Crystal & Symmetry & Functional & Result & experimental value \\
\hline
cubic Na$_2$MoO$_4$ & - & r2SCAN & mean phonon frequency ⟨ω⟩ for Na atoms 200 cm⁻¹; mean phonon frequency ⟨ω⟩ for Mo atoms 290 cm⁻¹; mean phonon frequency ⟨ω⟩ for O atoms 436 cm⁻¹ & - \\
AgAuS$_2$ & C2/m & r2SCAN+rVV10 & mean vibrational frequency 178 cm⁻¹; Debye temp. (from avg. phonon frequency) 342 K; largest phonon band gap 47 cm⁻¹; zero-point energy correction 33.2 meV atom⁻¹; c$_v$ at 298 K 0.249 J/(g K) & - \\
rock-salt EuTe & Fm-3m & r2SCAN+rVV10 & mean vibrational frequency 90 cm⁻¹; Debye temp. (from avg. phonon frequency) 173 K; largest phonon band gap 0 cm⁻¹; zero-point energy correction 16.8 meV atom⁻¹; c$_v$ at 298 K 0.175 J/(g K) & Debye temperature = 134 K (NaCl type, diffraction, from X-ray Debye-Waller factors) \\
Y$_3$Ga$_3$Cr$_2$O$_{12}$ & Ia$\bar{3}$d & r2SCAN+U & mean phonon frequency ⟨ω⟩ for Y atoms 185 cm⁻¹; mean phonon frequency ⟨ω⟩ for Ga atoms 259 cm⁻¹; mean phonon frequency ⟨ω⟩ for Cr atoms 321 cm⁻¹; mean phonon frequency ⟨ω⟩ for O atoms 463 cm⁻¹ & - \\
Ca4OCl6 & P63mc & r2SCAN & mean phonon frequency ⟨ω⟩ for Ca atoms 175 cm⁻¹; mean phonon frequency ⟨ω⟩ for O atoms 386 cm⁻¹; mean phonon frequency ⟨ω⟩ for Cl atoms 157 cm⁻¹ & - \\
Gd$_2$Hf$_2$O$_7$ & C2/m & r2SCAN & mean phonon frequency ⟨ω⟩ for Gd atoms 142 cm⁻¹; mean phonon frequency ⟨ω⟩ for Hf atoms 174 cm⁻¹; mean phonon frequency ⟨ω⟩ for O atoms 412 cm⁻¹ & - \\
cubic perovskite BaNbO3 & Pm-3m & r2SCAN & mean phonon frequency ⟨ω⟩ for Ba atoms 106 cm⁻¹; mean phonon frequency ⟨ω⟩ for Nb atoms 243 cm⁻¹; mean phonon frequency ⟨ω⟩ for O atoms 397 cm⁻¹ & - \\
Y$_6$UO$_{12}$ & R$\bar{3}$ & r2SCAN & mean phonon frequency ⟨ω⟩ for Y atoms 191 cm⁻¹; mean phonon frequency ⟨ω⟩ for U atoms 172 cm⁻¹; mean phonon frequency ⟨ω⟩ for O atoms 399 cm⁻¹ & - \\
langasite-type Sr$_3$Ga$_3$NbSi$_2$O$_{14}$ & - & r2SCAN & mean phonon frequency ⟨ω⟩ for Sr atoms 132 cm⁻¹; mean phonon frequency ⟨ω⟩ for Ga atoms 248 cm⁻¹; mean phonon frequency ⟨ω⟩ for Nb atoms 246 cm⁻¹; mean phonon frequency ⟨ω⟩ for Si atoms 587 cm⁻¹; mean phonon frequency ⟨ω⟩ for O atoms 467 cm⁻¹ & - \\
CeCo4B4-type YRh$_4$B$_4$ & - & r2SCAN & mean phonon frequency ⟨ω⟩ for Y atoms 139 cm⁻¹; mean phonon frequency ⟨ω⟩ for Rh atoms 168 cm⁻¹; mean phonon frequency ⟨ω⟩ for B atoms 455 cm⁻¹ & - \\
Sr$_2$ZnSbP & P2$_1$/m & r2SCAN+rVV10 & mean phonon frequency ⟨ω⟩ for Sr atoms 106 cm⁻¹; mean phonon frequency ⟨ω⟩ for Zn atoms 140 cm⁻¹; mean phonon frequency ⟨ω⟩ for Sb atoms 97 cm⁻¹; mean phonon frequency ⟨ω⟩ for P atoms 248 cm⁻¹ & - \\
LiPr$_2$OsO$_6$ & P2$_1$/c & r2SCAN & mean phonon frequency ⟨ω⟩ for Li atoms 334 cm⁻¹; mean phonon frequency ⟨ω⟩ for Pr atoms 134 cm⁻¹; mean phonon frequency ⟨ω⟩ for Os atoms 192 cm⁻¹; mean phonon frequency ⟨ω⟩ for O atoms 419 cm⁻¹ & - \\
RbBa$_2$(N$_3$)$_5$ & P2/c & r2SCAN & mean phonon frequency ⟨ω⟩ for Rb atoms 73 cm⁻¹; mean phonon frequency ⟨ω⟩ for Ba atoms 89 cm⁻¹; mean phonon frequency ⟨ω⟩ for N atoms 625 cm⁻¹ & - \\
YCuHfS$_4$ & Imma & r2SCAN & mean vibrational frequency 196 cm⁻¹; Debye temp. (from avg. phonon frequency) 376 K; largest phonon band gap 0 cm⁻¹; zero-point energy correction 36.5 meV atom⁻¹; c$_v$ at 298 K 0.348 J/(g K) & - \\
hexagonal KLiSO$_4$ & - & r2SCAN & mean phonon frequency ⟨ω⟩ for K atoms 117 cm⁻¹; mean phonon frequency ⟨ω⟩ for Li atoms 429 cm⁻¹; mean phonon frequency ⟨ω⟩ for S atoms 685 cm⁻¹; mean phonon frequency ⟨ω⟩ for O atoms 491 cm⁻¹ & - \\
Sr3MnTi2O9 & P-3m1 & r2SCAN+U & mean phonon frequency ⟨ω⟩ for Sr atoms 133 cm⁻¹; mean phonon frequency ⟨ω⟩ for Mn atoms 340 cm⁻¹; mean phonon frequency ⟨ω⟩ for Ti atoms 312 cm⁻¹; mean phonon frequency ⟨ω⟩ for O atoms 403 cm⁻¹ & - \\
FePO4 & Cmcm & r2SCAN+U & mean phonon frequency ⟨ω⟩ for Fe atoms 235 cm⁻¹; mean phonon frequency ⟨ω⟩ for P atoms 635 cm⁻¹; mean phonon frequency ⟨ω⟩ for O atoms 523 cm⁻¹ & - \\
ZnCo2F6 & P-31m & r2SCAN+U & mean phonon frequency ⟨ω⟩ for Zn atoms 182 cm⁻¹; mean phonon frequency ⟨ω⟩ for Co atoms 220 cm⁻¹; mean phonon frequency ⟨ω⟩ for F atoms 297 cm⁻¹ & - \\
NASICON-type SrZr$_4$(PO$_4$)$_6$ & - & r2SCAN & mean phonon frequency ⟨ω⟩ for Sr atoms 98 cm⁻¹; mean phonon frequency ⟨ω⟩ for Zr atoms 234 cm⁻¹; mean phonon frequency ⟨ω⟩ for P atoms 654 cm⁻¹; mean phonon frequency ⟨ω⟩ for O atoms 500 cm⁻¹ & - \\
CaMg$_5$S$_6$ & C2/m & r2SCAN & mean phonon frequency ⟨ω⟩ for Ca atoms 210 cm⁻¹; mean phonon frequency ⟨ω⟩ for Mg atoms 214 cm⁻¹; mean phonon frequency ⟨ω⟩ for S atoms 228 cm⁻¹ & - \\
Zn$_4$P$_6$N$_{12}$S & I$\bar{4}$3m & r2SCAN & mean phonon frequency ⟨ω⟩ for Zn atoms 178 cm⁻¹; mean phonon frequency ⟨ω⟩ for P atoms 592 cm⁻¹; mean phonon frequency ⟨ω⟩ for N atoms 677 cm⁻¹; mean phonon frequency ⟨ω⟩ for S atoms 267 cm⁻¹ & - \\
Gd$_2$TiO$_5$ & Pnma & r2SCAN & mean phonon frequency ⟨ω⟩ for Gd atoms 129 cm⁻¹; mean phonon frequency ⟨ω⟩ for Ti atoms 327 cm⁻¹; mean phonon frequency ⟨ω⟩ for O atoms 404 cm⁻¹ & - \\
CsPt$_2$Se$_3$ & R$\bar{3}$m & r2SCAN+rVV10 & mean phonon frequency ⟨ω⟩ for Cs atoms 55 cm⁻¹; mean phonon frequency ⟨ω⟩ for Pt atoms 126 cm⁻¹; mean phonon frequency ⟨ω⟩ for Se atoms 178 cm⁻¹ & - \\
PbZr$_3$O$_8$ & I$\bar{4}$2m & r2SCAN & mean phonon frequency ⟨ω⟩ for Pb atoms 131 cm⁻¹; mean phonon frequency ⟨ω⟩ for Zr atoms 208 cm⁻¹; mean phonon frequency ⟨ω⟩ for O atoms 427 cm⁻¹ & - \\
Sr$_{11}$In$_3$Ga$_4$ & Fm$\bar{3}$m & r2SCAN & mean phonon frequency ⟨ω⟩ for Sr atoms 85 cm⁻¹; mean phonon frequency ⟨ω⟩ for In atoms 71 cm⁻¹; mean phonon frequency ⟨ω⟩ for Ga atoms 115 cm⁻¹ & - \\
CaP2S6 & C2/c & r2SCAN & mean phonon frequency ⟨ω⟩ for Ca atoms 147 cm⁻¹; mean phonon frequency ⟨ω⟩ for P atoms 393 cm⁻¹; mean phonon frequency ⟨ω⟩ for S atoms 236 cm⁻¹ & - \\
ThFe4P12 & Im-3 & r2SCAN & mean phonon frequency ⟨ω⟩ for Th atoms 91 cm⁻¹; mean phonon frequency ⟨ω⟩ for Fe atoms 309 cm⁻¹; mean phonon frequency ⟨ω⟩ for P atoms 335 cm⁻¹ & - \\
Zn$_2$GeS$_4$ & I$\bar{4}$2m & r2SCAN & mean phonon frequency ⟨ω⟩ for Zn atoms 146 cm⁻¹; mean phonon frequency ⟨ω⟩ for Ge atoms 213 cm⁻¹; mean phonon frequency ⟨ω⟩ for S atoms 266 cm⁻¹ & - \\
CuGaGeS$_4$ & I$\bar{4}$ & r2SCAN & mean phonon frequency ⟨ω⟩ for Cu atoms 118 cm⁻¹; mean phonon frequency ⟨ω⟩ for Ga atoms 180 cm⁻¹; mean phonon frequency ⟨ω⟩ for Ge atoms 206 cm⁻¹; mean phonon frequency ⟨ω⟩ for S atoms 268 cm⁻¹ & - \\
LaOTeSe$_2$ & P4/nmm & r2SCAN & mean phonon frequency ⟨ω⟩ for La atoms 130 cm⁻¹; mean phonon frequency ⟨ω⟩ for O atoms 351 cm⁻¹; mean phonon frequency ⟨ω⟩ for Te atoms 106 cm⁻¹; mean phonon frequency ⟨ω⟩ for Se atoms 116 cm⁻¹ & - \\
CsDyCdTe$_3$ & Cmcm & r2SCAN+rVV10 & mean phonon frequency ⟨ω⟩ for Cs atoms 53 cm⁻¹; mean phonon frequency ⟨ω⟩ for Dy atoms 87 cm⁻¹; mean phonon frequency ⟨ω⟩ for Cd atoms 100 cm⁻¹; mean phonon frequency ⟨ω⟩ for Te atoms 98 cm⁻¹ & - \\
YCuZnP$_2$ & P3m1 & r2SCAN & mean phonon frequency ⟨ω⟩ for Y atoms 148 cm⁻¹; mean phonon frequency ⟨ω⟩ for Cu atoms 116 cm⁻¹; mean phonon frequency ⟨ω⟩ for Zn atoms 140 cm⁻¹; mean phonon frequency ⟨ω⟩ for P atoms 281 cm⁻¹ & - \\